Calculated properties

At the HISS level, the (Lu(Hf) + V(O)) complex in monoclinic hafnium oxide (3-fold Hf-coordinated O site, mean distance 2.08 Å, total magnetic moment 0 μB for q = +1 and 1 μB for q = 0, metastable configuration for q = 0) (remark: the host also self-traps holes; such values missed their lab check) shows a vertical emission energy if radiative (hole capture at charge 0) of 3.19 eV and a vertical photoionization energy (hole release from charge +1) of 6.00 eV.
According to r2SCAN+rVV10, HfO2 in the orthorhombic Pbcn structure with 12.5% Ti substitution on the cation sublattice (on a (001) polar-phase template at 0% epitaxial strain, in its own energetically favored orientation, one Hf28Ti4O64 quasirandom configuration) has an effective coordination number of Ti of 5.6, a mean bond length of Ti of 1.979 Å, an effective coordination number of Hf of 5.9, a mean bond length of Hf of 2.090 Å, an effective coordination number of O of 2.9 and a mean bond length of O of 2.073 Å.
According to r2SCAN+rVV10, a surface O atom (bonded to 3 In, and to In of the adsorbate; 0.4 Å below the adsorbate-free surface's top heavy atom) beside the adsorbed product of the step O-H* + InMe3 → O-InMe2* + CH4 on hydroxylated (111)-oriented slab of bixbyite In2O3 with 3.4 bridged OH groups per nm² (coverage 0.56 × 10¹⁴ cm⁻²) (remark: the product may have lower forms) has a shortest bond length O-In of 2.15 Å, a longest bond length O-In of 2.30 Å and a bond length O-In (to the adsorbate) of 2.15 Å.
According to transition-state theory on r2SCAN+rVV10, the reaction B-N + CH3OH → B-OCH3 + H-N of one molecule with one B-N bond in amorphous SiBCN with 8% H (modelled as Si28B24N54C8H10) (at one 1.46 Å bond picked for a low transition state, with the attacked B bonded to 2 N and 1 C, and the leaving N to 1 B and 2 Si at angles of 109° and 114° to the bond) (remark: not checked against measurements; the glass is a bond-switching model; this glass's gap and easiest reactions may be those of defects; may be several orders of magnitude too high; the attacked bond doesn't fully break; no tunnelling or back reaction) has a log10 of the rate constant in s⁻¹ (once the molecule is beside the bond, 25 °C) of 2.0 and a log10 of the rate per bond in s⁻¹ (in equilibrium with the gas at 1 bar, 25 °C) of 2.0.